{"compound": "KTe₃O₆F", "space_group": "R-3", "system": "neutral K vacancy defect, 44 atoms/cell", "method": "r2SCAN meta-GGA", "remark": "doubtful: the moment doesn't fit the electron count, so bands are partly filled on this k-mesh", "net spin magnetisation per cell [μ_B]": 0.557, "maximum local spin moment [μ_B]": 0.018}
{"compound": "TiSn3SSe7", "space_group": "P3m1", "system": "P substituting for Se (site 4 of 7), 1 in 28", "method": "DFT-LDA", "remark": "doubtful: the moment doesn't fit the electron count, so bands are partly filled on this k-mesh", "net spin magnetisation per cell [μ_B]": 0.515, "maximum local spin moment [μ_B]": 0.079}
{"compound": "hexagonal perovskite Ba₅Ta₄O₁₅", "system": "Ru incorporated on the Ta sublattice (3-fold site), 1/4 substitution", "method": "MVS", "net spin magnetisation per cell [μ_B]": 3.018, "maximum local spin moment [μ_B]": 1.933}
{"compound": "Mg₂SiTe₄", "space_group": "I-42m", "system": "Sb incorporated on the Te sublattice, 1/20 substitution", "method": "GGA-PBEsol", "net spin magnetisation per cell [μ_B]": 1, "maximum local spin moment [μ_B]": 0.281}
{"compound": "vacancy-ordered double perovskite Cs₂TeBr₆", "system": "neutral Br vacancy defect, 36 atoms/cell", "method": "DFT-LDA", "net spin magnetisation per cell [μ_B]": 1, "maximum local spin moment [μ_B]": 0.484}
{"compound": "hawleyite (CdS)", "system": "vanadium incorporated on the Cd sublattice, 1/16 substitution", "method": "r2SCAN meta-GGA", "remark": "doubtful: the k-mesh, or the interpolation on it, may be too coarse", "net spin magnetisation per cell [μ_B]": 2.927}
{"compound": "YSc₆InN₈", "space_group": "R3m", "system": "neutral Sc vacancy defect (site 4 of 6), 48 atoms/cell", "method": "r²SCAN+rVV10", "remark": "doubtful: the moment doesn't fit the electron count, so bands are partly filled on this k-mesh", "net spin magnetisation per cell [μ_B]": 2.119, "maximum local spin moment [μ_B]": 0.388}
{"compound": "TlMnAsI₆", "space_group": "P312", "system": "neutral I vacancy defect, 27 atoms/cell", "method": "r2SCAN meta-GGA", "net spin magnetisation per cell [μ_B]": 16, "maximum local spin moment [μ_B]": 4.615}
{"compound": "MgHOF", "space_group": "Pnma", "system": "N substituting for O, 1 in 8", "method": "GGA-PBEsol", "net spin magnetisation per cell [μ_B]": 1, "maximum local spin moment [μ_B]": 0.556}
{"compound": "In₃GaSe₂S₂", "space_group": "Cm", "system": "Bi incorporated on the Se sublattice (next to 1 Ga and 2 In), 1/6 substitution", "method": "r²SCAN+D4", "net spin magnetisation per cell [μ_B]": 1, "maximum local spin moment [μ_B]": 0.274}
{"compound": "Rh2O3(II)-type Al₂O₃", "system": "Zr incorporated on the Al sublattice, 1/16 substitution", "method": "r²SCAN+rVV10", "remark": "doubtful: the cell isn't fully relaxed", "net spin magnetisation per cell [μ_B]": 1, "maximum local spin moment [μ_B]": 0.476}
{"compound": "CuTiO₃", "space_group": "P-1", "system": "F incorporated on the O sublattice (site 3 of 3), 1/18 substitution", "method": "GGA-PBEsol", "remark": "doubtful", "net spin magnetisation per cell [μ_B]": 0.220, "maximum local spin moment [μ_B]": 0.490}
{"compound": "Li₄MoO₅", "space_group": "P-1", "system": "Br incorporated on the O sublattice (site 2 of 5), 1/20 substitution", "method": "r2SCAN meta-GGA", "net spin magnetisation per cell [μ_B]": 1}
{"compound": "AlH₃", "space_group": "Cmcm", "system": "Zn incorporated on the Al sublattice (site 1 of 2), 1/18 substitution", "method": "GGA-PBEsol", "remark": "doubtful: the moment doesn't fit the electron count, so bands are partly filled on this k-mesh", "net spin magnetisation per cell [μ_B]": 0.778, "maximum local spin moment [μ_B]": 0.077}
{"compound": "BeCu₂I₄", "space_group": "I-42m", "system": "neutral Be vacancy defect, 35 atoms/cell", "method": "r2SCAN meta-GGA", "remark": "doubtful: the moment doesn't fit the electron count, so bands are partly filled on this k-mesh", "net spin magnetisation per cell [μ_B]": 0.807, "maximum local spin moment [μ_B]": 0.045}
{"compound": "Ca₂VO₃", "space_group": "Immm", "system": "neutral vanadium vacancy defect, 36 atoms/cell", "method": "PBEsol+U", "net spin magnetisation per cell [μ_B]": 1, "maximum local spin moment [μ_B]": 2.655}
{"compound": "AlSeO₄F", "space_group": "P-1", "system": "neutral F self-interstitial, 28 atoms/cell", "method": "WC", "net spin magnetisation per cell [μ_B]": 1, "maximum local spin moment [μ_B]": 0.571}
{"compound": "keatite (SiO2)", "space_group": "P43212", "system": "Ir substituting for Si (site 1 of 2), 1 in 12", "method": "r²SCAN+rVV10", "net spin magnetisation per cell [μ_B]": 3, "maximum local spin moment [μ_B]": 1.462}
{"compound": "In₄Ga₃AlAs₈", "space_group": "Pm", "system": "neutral In vacancy defect (site 3 of 4), 32 atoms/cell", "method": "DFT-LDA", "remark": "doubtful: the moment doesn't fit the electron count, so bands are partly filled on this k-mesh", "net spin magnetisation per cell [μ_B]": 0.852, "maximum local spin moment [μ_B]": 0.363}
{"compound": "HgAl₂SeTe₃", "space_group": "P1", "system": "Sb incorporated on the Se sublattice, 1/5 substitution", "method": "r2SCAN meta-GGA", "net spin magnetisation per cell [μ_B]": 1, "maximum local spin moment [μ_B]": 0.328}
{"compound": "Ti₂Fe₂Rh₂GaAl", "space_group": "P-4m2", "system": "neutral Fe on the Ti site (site 1 of 2), 32 atoms/cell", "method": "GGA-PBEsol", "remark": "doubtful: the moment doesn't fit the electron count, so bands are partly filled on this k-mesh", "net spin magnetisation per cell [μ_B]": 4.222, "maximum local spin moment [μ_B]": 2.924}
{"compound": "FeGa₅", "space_group": "I4/mcm", "system": "Co incorporated on the Fe sublattice, 1/8 substitution", "method": "r2SCAN meta-GGA", "remark": "doubtful", "net spin magnetisation per cell [μ_B]": 10.63}
{"compound": "KNaPb₂Br₆", "space_group": "R3", "system": "neutral Pb vacancy defect (site 2 of 2), 30 atoms/cell", "method": "DFT-LDA", "net spin magnetisation per cell [μ_B]": 0.000, "maximum local spin moment [μ_B]": 0.000}
{"compound": "Li₃NpO₄", "space_group": "Fmmm", "system": "Ca incorporated on the Li sublattice (site 1 of 3), 1/12 substitution", "method": "r2SCAN meta-GGA", "net spin magnetisation per cell [μ_B]": 9, "maximum local spin moment [μ_B]": 2.117}
{"compound": "MgTl₂MnF₆", "space_group": "Fm-3m", "system": "S incorporated on the F sublattice, 1/18 substitution", "method": "GGA-PBEsol", "remark": "doubtful", "net spin magnetisation per cell [μ_B]": 14}
{"compound": "Fr₂TaSCl₅", "space_group": "I4mm", "system": "neutral Cl self-interstitial, 36 atoms/cell", "method": "r2SCAN meta-GGA", "net spin magnetisation per cell [μ_B]": 1, "maximum local spin moment [μ_B]": 0.533}
{"compound": "ScCo₄Au", "space_group": "F-43m", "system": "Ga incorporated on the Au sublattice, 1/4 substitution", "method": "GGA-PBEsol", "remark": "doubtful", "net spin magnetisation per cell [μ_B]": 20.34}
{"compound": "In₂Ga₄PAs₅", "space_group": "Cm", "system": "neutral As vacancy defect (site 2 of 5), 36 atoms/cell", "method": "M05-2X", "remark": "doubtful", "net spin magnetisation per cell [μ_B]": 0.000, "maximum local spin moment [μ_B]": 0.000}
{"compound": "CaV2O5", "space_group": "Pmmn", "system": "S substituting for O (next to 1 V), 1 in 20", "method": "GGA-PBEsol", "remark": "not the ground state", "net spin magnetisation per cell [μ_B]": 8, "maximum local spin moment [μ_B]": 0.928}
{"compound": "AgHgSI", "space_group": "Pmma", "system": "Te incorporated on the I sublattice (6-fold site), 1/8 substitution", "method": "MS0", "net spin magnetisation per cell [μ_B]": 0.997, "maximum local spin moment [μ_B]": 0.265}
{"compound": "Zn₂TiO₄", "space_group": "Imma", "system": "Ga incorporated on the Zn sublattice (4-fold site), 1/8 substitution", "method": "r2SCAN meta-GGA", "remark": "doubtful: the moment doesn't fit the electron count, so bands are partly filled on this k-mesh", "net spin magnetisation per cell [μ_B]": 0.721, "maximum local spin moment [μ_B]": 0.313}
{"compound": "Sr₂SnO₄", "space_group": "P4₂/ncm", "system": "Re incorporated on the Sn sublattice, 1/4 substitution", "method": "GGA-PBEsol", "net spin magnetisation per cell [μ_B]": 3}